Computed values

r2SCAN+rVV10 predicts that gold(I) iodide (P42/ncm, tetragonal) has a mean phonon frequency (Au) of 68 cm-1 and a mean phonon frequency (I) of 93 cm-1. r2SCAN meta-GGA predicts that GaAuO2 (R-3m, rhombohedral) has a mean phonon frequency of 321 cm-1, a Debye temperature of the mean phonon frequency of 617 K, a widest phonon gap of 7 cm-1, a zero point energy of 59.8 meV/atom and an isochoric specific heat at 298 K of 0.265 J/(g K).